Computed values

When PdNi2Si4 in R-3m, No. 166 is calculated with N12, the density of states within about 0.2 eV of the Fermi level is 0.278 states/eV per atom.